First-principles data

| formula | space group | theory | V/N [Å³/atom] |
|---|---|---|---|
| tetragonal LaCaBa$_{10}$ | I4/mmm, no. 139 | MACE-MPA-0 (machine-learned potential) | 58 |
| Ba2CaNbO6 | C2/m | PBEsol | 15 |
| cubic InAgAuCa | F$\bar{4}$3m, no. 216 | HSE06 | 22 |
| trigonal InLiGeF$_{6}$ | P312, no. 149 | LDA | 14 |